DFT results

(132) twin in C54-type TiSi2, with a the shortest axis and c the longest by PBEsol (remark: not checked against measurements) -> GBE (grain boundary energy) 1.070 J/m²
the Σ31 (651)[-111] symmetric tilt grain boundary in CsCl-type NiAl by PBEsol (remark: not checked against measurements; a lower structure may exist; may depend on the cell's size) -> GBE (grain boundary energy) 1.115 J/m²